{"compound": "Sn3Pt2MgSr2", "space_group": "#8", "system": "substitutional Cd impurity at the Sn site (site 3 of 3), substituted fraction x = 1/12", "method": "SevenNet-0 (machine-learned potential)", "ΔE_sub [eV]": 0.62}